{"compound": "PtCoGeSi", "space_group": "P4mm", "system": "(110) surface, 9.3 Å film", "method": "PBEsol", "mean nearest-neighbour distance [Å]": 2.359, "vertical distance between the film's topmost and bottommost nuclei [Å]": 7.335, "shortest interatomic distance d_min [Å]": 2.250}
{"compound": "Mg2ZnSTe2", "space_group": "P3m1", "system": "(11-20) surface plane, 4.3 Å thick", "method": "PBE", "mean nearest-neighbour distance [Å]": 2.514, "vertical distance between the film's topmost and bottommost nuclei [Å]": 3.035, "shortest interatomic distance d_min [Å]": 2.290}